{"compound": "P", "space_group": "Cmce, no. 64", "system": "black-phosphorus-type structure, axes a < c < b, in shear on (010) along [101], other stresses relaxed", "method": "r2SCAN+rVV10", "elastic strain energy per atom at a shear strain of 15.8% [meV atom⁻¹]": 7.7, "elastic strain energy per atom at a shear strain of 17.5% [meV atom⁻¹]": 9.2}
{"compound": "NiSi2", "space_group": "Fm-3m, no. 225", "system": "fluorite-type structure, in tension along [111], other stresses relaxed", "method": "r²SCAN", "strain energy at 15% tensile strain [meV atom⁻¹]": 138.2, "strain energy at 17.5% tensile strain [meV atom⁻¹]": 176.2, "strain energy at 20% tensile strain [meV atom⁻¹]": 216.3, "strain energy at 22.5% tensile strain [meV atom⁻¹]": 258.9, "strain energy at 25% tensile strain [meV atom⁻¹]": 304.1}
{"compound": "TiN", "space_group": "Fm-3m, no. 225", "system": "ordered alloy with Cu on 1 of 8 Ti sites, neutral Ti7CuN8 cell of symmetry R3m, in tension along [100], other stresses relaxed", "method": "r²SCAN", "remark": "the cell distorts with no load, and only one orientation of that was followed", "strain energy at 9.4% tensile strain [meV atom⁻¹]": 68.3, "strain energy at 10% tensile strain [meV atom⁻¹]": 74.5}
{"compound": "RuO2", "space_group": "P42/mnm, no. 136", "system": "rutile-type structure, in shear on (010) along [001], other stresses relaxed", "method": "r²SCAN", "remark": "run without spin, though a magnetic state lies lower at the highest stress; past the peak, where the crystal may have given way; past the first instability in r2SCAN", "elastic strain energy per atom at a shear strain of 27.6% [meV atom⁻¹]": 312.2}
{"compound": "CoSi", "space_group": "P213, no. 198", "system": "B20 structure, in shear on (001) along [010], other stresses relaxed", "method": "r²SCAN", "elastic strain energy per atom at a shear strain of 1.4% [meV atom⁻¹]": 0.8, "elastic strain energy per atom at a shear strain of 3.5% [meV atom⁻¹]": 5.3, "elastic strain energy per atom at a shear strain of 7% [meV atom⁻¹]": 21.3, "elastic strain energy per atom at a shear strain of 10.5% [meV atom⁻¹]": 46.7, "elastic strain energy per atom at a shear strain of 14% [meV atom⁻¹]": 79.9, "elastic strain energy per atom at a shear strain of 15.8% [meV atom⁻¹]": 98.6}
{"compound": "Ru", "space_group": "P63/mmc", "system": "ordered alloy with Sb on 1 of 16 Ru sites, neutral Ru15Sb cell of symmetry P-6m2, in tension along [0001], other stresses relaxed", "method": "r²SCAN", "remark": "run without spin, though a magnetic state lies lower at the highest stress", "strain energy at 1% tensile strain [meV atom⁻¹]": 2.0, "strain energy at 2.5% tensile strain [meV atom⁻¹]": 12.5, "strain energy at 5% tensile strain [meV atom⁻¹]": 47.5, "strain energy at 7.5% tensile strain [meV atom⁻¹]": 100.1, "strain energy at 8.8% tensile strain [meV atom⁻¹]": 131.4, "strain energy at 10% tensile strain [meV atom⁻¹]": 165.1}
{"compound": "Ge", "space_group": "Fd-3m, no. 227", "system": "ordered alloy with Ga on 1 of 16 Ge sites, neutral Ge15Ga cell of symmetry F-43m, in shear on (111) along [11-2], other stresses relaxed", "method": "r²SCAN", "elastic strain energy per atom at a shear strain of 21% [meV atom⁻¹]": 100.5, "elastic strain energy per atom at a shear strain of 24.5% [meV atom⁻¹]": 131.5, "elastic strain energy per atom at a shear strain of 28% [meV atom⁻¹]": 163.5, "elastic strain energy per atom at a shear strain of 31.5% [meV atom⁻¹]": 195.8, "elastic strain energy per atom at a shear strain of 35% [meV atom⁻¹]": 227.6}
{"compound": "Mo", "space_group": "Im-3m", "system": "ordered alloy with Y on 1 of 16 Mo sites, neutral Mo15Y cell of symmetry Pm-3m, in tension along [100], other stresses relaxed", "method": "r²SCAN", "strain energy at 1% tensile strain [meV atom⁻¹]": 1.8, "strain energy at 2.5% tensile strain [meV atom⁻¹]": 10.8, "strain energy at 5% tensile strain [meV atom⁻¹]": 40.5, "strain energy at 7.5% tensile strain [meV atom⁻¹]": 84.8, "strain energy at 10% tensile strain [meV atom⁻¹]": 139.6, "strain energy at 12.5% tensile strain [meV atom⁻¹]": 199.5}